Calculated properties

1. WO8P2 in C2/m, Cl substituting for O (Cl_{O}), 4i Wyckoff site with reduced coordinates (0.01, 0, 0.76): r2SCAN+rVV10 with HSE06 band edges (remark: further charges may be stable) emission width at 300 K (hole capture at charge 0) 0.67 eV
2. (100) Sc4BaSi5O17 surface in P2_1/m, terminated by 2 O, with Sc2O7 beneath, from the bulk band edges: HSE ionization energy 8.09 eV